Computed values

Compound; Space group; Case; Functional; Result
brownmillerite Sr2In2O5; Ima2; point defect N(O); the study of a defect (r²SCAN+rVV10, against HSE06's band edges); formation energy of the defect with the Fermi level at mid-gap, under growth conditions that favour it 2.51 eV
Ba2 N8 Si5; Pmn21; point defect Fe(i); the study of a defect (r²SCAN, against HSE06's band edges); "formation energy of the defect with the Fermi level at mid-gap, under growth conditions that favour it 3.85 eV; interstitial E_f at EF = Eg/2 (elemental chemical potential) 3.85 eV"
alpha-BiNbO4; -; point defect Pb(Bi); the study of a defect (r²SCAN, against HSE06's band edges); formation energy of the defect with the Fermi level at mid-gap, under growth conditions that favour it 0.25 eV
Cu2 S2 Se2 Sn1 Zn1; Fmm2; point defect Ga(i); the study of a defect (r²SCAN, against HSE06's band edges); "formation energy of the defect with the Fermi level at mid-gap, under growth conditions that favour it 3.07 eV; interstitial E_f at EF = Eg/2 (elemental chemical potential) 1.81 eV"
Cd3BeS4; I-42m; Al on Be's site; the study of a defect (r²SCAN, against HSE06's band edges); "formation energy of the defect with the Fermi level at mid-gap, under growth conditions that favour it -0.84 eV; ΔHf of the defect at EF = E_VBM + Eg/2 on its energetically preferred site, in its most favorable growth limit -0.84 eV"
S4 Sn3; C2/m; point defect Zn(i); the study of a defect (r²SCAN+rVV10, against HSE06's band edges); "formation energy of the defect with the Fermi level at mid-gap, under growth conditions that favour it 0.03 eV; interstitial E_f at EF = Eg/2 (elemental chemical potential) -1.39 eV"
N11 Si6 Y3; P4bm; point defect Al(i); the study of a defect (r²SCAN, against HSE06's band edges); "formation energy of the defect with the Fermi level at mid-gap, under growth conditions that favour it 2.91 eV; interstitial E_f at EF = Eg/2 (elemental chemical potential) 1.91 eV"
Mg1 S2 Zn1; P-4m2; point defect Au(i); the study of a defect (r²SCAN, against HSE06's band edges); "formation energy of the defect with the Fermi level at mid-gap, under growth conditions that favour it 2.38 eV; interstitial E_f at EF = Eg/2 (elemental chemical potential) 2.38 eV"
rhombohedral BiAlO3; R3c; point defect Ga(Bi); the study of a defect (r²SCAN, against HSE06's band edges); formation energy of the defect with the Fermi level at mid-gap, under growth conditions that favour it 2.39 eV
As1 Bi1 Te3; P21/m; point defect Co(As); the study of a defect (r²SCAN+rVV10, against HSE06's band edges); "formation energy of the defect with the Fermi level at mid-gap, under growth conditions that favour it 1.28 eV; ΔHf of the defect at EF = E_VBM + Eg/2 on its energetically preferred site, in its most favorable growth limit 1.28 eV"
Bi12 O20 Sn1; I23; point defect Cr(Bi); the study of a defect (r²SCAN, against HSE06's band edges); formation energy of the defect with the Fermi level at mid-gap, under growth conditions that favour it 1.65 eV
Bi2 O6 S1; C2/c; point defect Ni(i); the study of a defect (r²SCAN, against HSE06's band edges); "formation energy of the defect with the Fermi level at mid-gap, under growth conditions that favour it 2.27 eV; interstitial E_f at EF = Eg/2 (elemental chemical potential) 1.96 eV"
In4GeS4; Pa-3; interstitial O; the study of a defect (r²SCAN, against HSE06's band edges); "formation energy of the defect with the Fermi level at mid-gap, under growth conditions that favour it 0.95 eV; interstitial E_f at EF = Eg/2 (elemental chemical potential) -1.80 eV"
SiSeS; P21/c; P on Se's site; the study of a defect (r²SCAN+rVV10, against HSE06's band edges); formation energy of the defect with the Fermi level at mid-gap, under growth conditions that favour it 1.19 eV
Ag2 In2 S1 Se3; C2; point defect Li(i); the study of a defect (r²SCAN+rVV10, against HSE06's band edges); "formation energy of the defect with the Fermi level at mid-gap, under growth conditions that favour it 0.66 eV; interstitial E_f at EF = Eg/2 (elemental chemical potential) -1.59 eV"
Al2 As1 P1; P-4m2; point defect O(i); the study of a defect (r²SCAN, against HSE06's band edges); "formation energy of the defect with the Fermi level at mid-gap, under growth conditions that favour it 2.52 eV; interstitial E_f at EF = Eg/2 (elemental chemical potential) -2.16 eV"
In7 Te10; R32; point defect Cl(i); the study of a defect (r²SCAN+rVV10, against HSE06's band edges); "formation energy of the defect with the Fermi level at mid-gap, under growth conditions that favour it 0.99 eV; interstitial E_f at EF = Eg/2 (elemental chemical potential) -0.74 eV"
Cd1 Mg4 Te5; P3m1; point defect Bi(Te); the study of a defect (r²SCAN+rVV10, against HSE06's band edges); formation energy of the defect with the Fermi level at mid-gap, under growth conditions that favour it 1.14 eV
alpha-PbO2-type SnO2; Pbcn; point defect Co(Sn); the study of a defect (r²SCAN, against HSE06's band edges); formation energy of the defect with the Fermi level at mid-gap, under growth conditions that favour it 1.98 eV
In6 Mo1 O12; R-3; point defect Ni(In); the study of a defect (r²SCAN, against HSE06's band edges); formation energy of the defect with the Fermi level at mid-gap, under growth conditions that favour it 0.98 eV
B9 Mg1 N1; R-3m; point defect C(N); the study of a defect (r²SCAN, against HSE06's band edges); formation energy of the defect with the Fermi level at mid-gap, under growth conditions that favour it 0.22 eV
O19 Sr7 W4; C2/m; point defect Co(i); the study of a defect (r²SCAN, against HSE06's band edges); "formation energy of the defect with the Fermi level at mid-gap, under growth conditions that favour it -0.47 eV; cobalt interstitial defect formation energy relative to the pure element, with the Fermi level at midgap -0.47 eV"
Ba2 O3 Zn1; C2/c; point defect F(i); the study of a defect (r²SCAN, against HSE06's band edges); "formation energy of the defect with the Fermi level at mid-gap, under growth conditions that favour it 0.62 eV; fluorine interstitial defect formation energy relative to the pure element, with the Fermi level at midgap -3.36 eV"
Al1 N1 O2 Zn2; Cmc21; point defect Cr(Al); the study of a defect (r²SCAN, against HSE06's band edges); formation energy of the defect with the Fermi level at mid-gap, under growth conditions that favour it 0.37 eV